Calculated properties

Formula, Space group, Functional, Result
WFe5, #216, r²SCAN, states at Fermi level with spin-orbit coupling 0.97 per eV per atom; cohesive energy with spin-orbit coupling 4.93 eV/atom
NpH2, Fm-3m, r²SCAN, reflectance (450 nm) 35 %; reflectance (550 nm) 38 %; reflectance (633 nm) 38 %; reflectance (650 nm) 36 %